Calculated properties

Compound	Case	Method	Remark	Change in initial-state Si 2p binding energy caused by the defect at one atom 3.7 Å from its centre [eV]	Change in initial-state Si 2p binding energy caused by the defect at one atom 3.8 Å from its centre [eV]	Defect-induced Si 2p core-level binding energy shift (initial-state approximation, single atom at 3.9 Å from the defect centre, lower-valued of 2 groups there) [eV]	Defect-induced Si 2p BE shift without final-state effects (one atom 3.9 Å from the defect center, higher signed value of the 2 site types there) [eV]	Defect-induced Si 2p core-level binding energy shift (initial-state approximation, single atom at 4.0 Å from the defect centre, lower-valued of 2 groups there) [eV]	Defect-induced Si 2p BE shift without final-state effects (one atom 4.0 Å from the defect center, higher signed value of the 2 site types there) [eV]
SiO2 film on the Si(001) substrate in model 3	Si dangling bond (backed by three Si, a centre of the Pb family) with P in place of the Si (charge 0; 0.8 Å into the Si from the interface; nearest its centre are P at 0.0 Å, Si at 2.2 Å and Si at 2.3 Å) in a stack	PBEsol on HSE06 geometries	atoms' shifts narrowly missed their lab check; one small model of the interface	0.01	0.05	-0.05	0.05	-0.03	0.07